Calculations on the Hf-Sr pair (Hf_{Al}–Sr_{La}) in rhombohedral lanthanum aluminium oxide (ground-state configuration in each charge state) with HSE (remark: rough, as the host's stress is far from linear; not checked against measurements) yield a pressure coefficient of the transition level's height above the valence band (+1/0) of -6 meV/GPa and a pressure coefficient of the transition level's depth below the conduction band (+1/0) of -3 meV/GPa.